Crystal & Symmetry & Method & Remark & E_mix (ref. Pb2SnS3 and Cd2SnS3, both P21/m) [meV per atom] \\
\hline
CdPbSnS3 & Pm & r2SCAN0 & doubtful: it includes the strain energy of another functional's geometry & 26.84 \\